ωB97X-D3(BJ) run on gaseous BClBr2⁻, doublet, anion of: dibromochloroborane finished: Hirshfeld charge on the B atom = -0.15 e, Hirshfeld charge on the Cl atom = -0.26 e, Hirshfeld charge on each Br atom = -0.29 e, Hirshfeld spin population on the B atom = 0.66, Hirshfeld spin population on the Cl atom = 0.11, Hirshfeld spin population on each Br atom = 0.11